First-principles data

crystal; space group; system; theory; lattice parameter a [Å]; lattice constant c [Å]; ⟨d⟩ from the doped site to its 6 NNs [Å]; atomic volume change ΔΩ/Ω_0 [%]
LaYPd5Zn5; P3m1; Al substituting for Zn (site 3 of 3), 1 in 15; DFT-PBEsol; 5.308; 8.552; 2.658; 0.312